With r2SCAN, we obtain for monoclinic OsAsS in P2_1 a net magnetization of 0.00 μ_B/atom.

With r2SCAN, we obtain for rhombohedral La3Nd4Al8ThO24 in R32 (remark: 4f moments left out) a net magnetization of 0.00 μ_B/atom.

Calculations on trigonal Ti2TaGa2C2 in P-3m1 with r2SCAN yield a net magnetization of 0.00 μ_B/atom.

Calculations on rhombohedral Hf2PdPtAlSb in R3m with r2SCAN yield a net magnetization of 0.00 μ_B/atom.

With r2SCAN, we obtain for HfNbTe4 in P2/m (remark: the magnetic order is undecided) a net magnetization of 0.16 μ_B/atom.

Calculations on Tl4Hf3O12 in P-1 with PBEsol yield a net magnetization of 0.00 μ_B/atom.

Calculations on ZnSiAs2 in C222 with r2SCAN yield a net magnetization of 0.00 μ_B/atom.

With r2SCAN, we obtain for rhombohedral CaPb(BO3)2 in R-3 a net magnetization of 0.00 μ_B/atom.

Calculations on tetragonal Ni5Rh2Ga in P4/mmm with r2SCAN yield a net magnetization of 0.64 μ_B/atom.

With r2SCAN+rVV10, we obtain for tetragonal RbSrMg2Sn2 in P4/nmm a net magnetization of 0.00 μ_B/atom.

With r2SCAN, we obtain for orthorhombic LuNiIn2 in Cmcm a net magnetization of 0.00 μ_B/atom.

With r2SCAN, we obtain for monoclinic NaSb3O8 in P2_1/c a net magnetization of 0.00 μ_B/atom.

Calculations on SrCa2Be2ZnSi3 in Cmcm with LDA yield a net magnetization of 0.00 μ_B/atom.

With r2SCAN, we obtain for CsTa2WTeSe3S2 in P1 a net magnetization of 0.00 μ_B/atom.

Calculations on rhombohedral Cd3(BO3)2 in R-3c with r2SCAN yield a net magnetization of 0.00 μ_B/atom.

With r2SCAN, we obtain for tetragonal AlGe3V8O16 in P-4m2 a net magnetization of 0.00 μ_B/atom.

Calculations on rhombohedral HfP2S6 in R3 with r2SCAN+rVV10 yield a net magnetization of 0.00 μ_B/atom.

With r2SCAN, we obtain for Li2HgSiTe2S2 in C2 a net magnetization of 0.00 μ_B/atom.

Calculations on Th16Au15In16 in I-43m with r2SCAN yield a net magnetization of 0.00 μ_B/atom.

Calculations on rhombohedral CaSnAs2 in R-3m with r2SCAN+rVV10 yield a net magnetization of 0.00 μ_B/atom.

Calculations on Na2Li4Au3Sn3 in P3m1 with r2SCAN+rVV10 yield a net magnetization of 0.00 μ_B/atom.

Calculations on monoclinic Hf2WC3 in C2/m with r2SCAN yield a net magnetization of 0.00 μ_B/atom.

With r2SCAN+rVV10, we obtain for monoclinic Hf12Ta2CdGa4C8Bi4 in P2/m a net magnetization of 0.00 μ_B/atom.

Calculations on tetragonal Ta18Ru7 in I4/mmm with r2SCAN yield a net magnetization of 0.00 μ_B/atom.

Calculations on tetragonal Cu16Zn8HfGe7S32 in P-4 with r2SCANh yield a net magnetization of 0.00 μ_B/atom.

Calculations on triclinic H3P5O9 in P-1 with r2SCAN yield a net magnetization of 0.00 μ_B/atom.

With r2SCAN, we obtain for rhombohedral Nb8Ga3C7 in R-3m a net magnetization of 0.00 μ_B/atom.

Calculations on TaWMo in P4/nmm with r2SCAN yield a net magnetization of 0.00 μ_B/atom.

With r2SCAN, we obtain for Mg35Se in Cm a net magnetization of 0.00 μ_B/atom.

With r2SCAN, we obtain for rhombohedral RbVF6 in R-3 a net magnetization of 0.00 μ_B/atom.

Calculations on monoclinic Ti2Co2AlSi in P2_1/m with r2SCAN yield a net magnetization of 0.02 μ_B/atom.

Calculations on triclinic (C3AsN3F8)3(C3AsN3IF7) in P1 with HSE06+D3 yield a net magnetization of 0.00 μ_B/atom.